Calculations on the band of the rock of SiH2 bonded to C and Ge (mixed with the rock of CH3 bonded to Si; one mode per cell) at the reacting site after the step SiH3CH3(g) → SiH2CH3* + H* (at neighbouring atoms of two dimers in one row (bare Si and bare Ge)) on clean Si(001)-2×1 (2.4 nm² cell) with DFT (PBEsol) (remark: not checked against measurements; the product may have lower forms) yield an IR intensity per cell with the field normal to the surface of 0.0 km/mol.

Calculations on an O atom (bonded to 3 Hf at 2.10 to 2.21 Å and 1 Ti at 2.23 Å; 2.1 Å into the monoclinic HfO2(010) from the electrode's outer plane) in a stack of monoclinic HfO2(010) between TiN(001) electrodes with PBEsol ΔSCF on r2SCAN geometries (remark: atoms' shifts narrowly missed their lab check; one small model of the interface; the stack has a lower, rebuilt form; the oxide's binding energies are probably too high) yield an O 1s core-electron binding energy (CEBE) from the Fermi level, with one-line calibration to experiment of 531.55 eV.

Calculations on an adsorbed silver cluster of 2 atoms on clean TiN(100) (lowest form found, unreacted with the surface) with RPBE (remark: the same calculation in r2SCAN+rVV10 missed its lab check) yield a binding energy per atom relative to isolated adatoms (positive = bound) of 0.11 eV, an energy to remove one atom from the cluster as an isolated adatom of 0.22 eV, an energy per atom relative to the bulk metal of 0.95 eV and an E_b/n relative to isolated gas-phase atoms (positive = bound) of 1.06 eV.

Calculations on the gas-phase dissociative ionization e⁻ + InCl2(NMe3) → InCl(NMe3) + Cl⁺ + 2 e⁻ with B2GP-PLYP-D3(BJ)//ωB97X-D3(BJ) (remark: not checked against measurements) yield a thermochemical threshold at 0 K of 15.19 eV.

Calculations on Al(CH3)ClF* → Al(CH3)F* + Cl* on the Al-terminated Al3Ta(110) surface with optB88-vdW//rev-vdW-DF2 (remark: the same calculation in rev-vdW-DF2 missed its lab check) yield an activation energy (E_a) relative to the adsorbed reactant state of 0.54 eV and a saddle-point energy with respect to the gaseous reactant of -1.51 eV.

With HSE06 on r2SCAN geometries, we obtain for a Zn atom (neighbours O at 1.90 and 1.95 Å; nearest metal Ga at 2.82 Å; 1.78 Å from the defect) at an O vacancy holding one H (charge 0; as H on metal; the missing O was bonded to 1 Ga and 3 Zn; nearest metals Zn at 1.8 Å, Ga at 1.8 Å, Zn at 2.9 Å, Zn at 3.4 Å and Zn at 3.4 Å) in a-InGaZnO (In:Ga:Zn = 1:1:2) (remark: not checked against measurements; a learned potential made the glass; the isotropic part lacks core polarization; this form is never the stable one in HSE06) an isotropic HFCC of ⁶⁷Zn of 273 MHz, a ⁶⁷Zn hyperfine principal value (smallest in magnitude) of 260 MHz, a ⁶⁷Zn hyperfine principal value (intermediate in magnitude) of 266 MHz and a largest-magnitude principal value of the ⁶⁷Zn hyperfine tensor of 293 MHz.

With HSE06 hybrid DFT, we obtain for an O vacancy near the interface of amorphous Al2O3 on amorphous InGa3Zn2O8 (5.1 Å into the amorphous Al2O3 from interface 2, total charge 0, reaction: the O vacancy + H2 → 2 H on its cations) (remark: one path at one site in one model; not checked against measurements) an apparent activation energy relative to the separated neutral site and gas-phase H2 of 1.48 eV and an energy of the final state with respect to the neutral site plus free H2 of -0.34 eV.

Calculations on Al on Ti's site in a stack of orthorhombic Hf0.5Zr0.5O2 between TiN(111) electrodes with 5.6 more O per nm² (in the electrode's outer plane at interface 1, at a site bonded to 3 N + 3 O, 6.3×10¹³ per cm²) with HSE06 hybrid DFT (remark: one site in one model; run without spin) yield a Bader partial charge of Al of 2.55 e.